DFT results

Crystal & Symmetry & Functional & net magnetization [μB/atom] \\
\hline
AgGdMg2 & I4/mmm & LDA+U & 0.00 \\
NiPt2Ru5 & R-3m & r2SCAN meta-GGA & 0.48 \\